With HSEsol, we obtain for CsTlCa2Br6 (space group Fm-3m) a volume per atom of 36 Å³/atom.